DFT results

LDA gives ReTe2 (rhenium ditelluride) [#187] (remark: doubtful: it includes the strain energy of another functional's geometry) a formation energy of 0.36 eV/atom.

r2SCAN predicts that Cs3Ag2AuCl6 [C2/m] has a calculated smallest direct gap of 3.983 eV.